Crystal; System; Theory; Result
trirutile MgTa₂O₆; compare: structure; PBEsol against the same structure relaxed again; PBEsol total energy minus that of the lower structure in the attempt's report 5 meV per atom
wolframite-type GaTaO₄; -; the study of doping limits (r2SCAN, against HSE06's band edges); "E_CBM − E_pin for n-type doping 0.59 eV; E_F − E_V at the p-type doping limit 2.18 eV"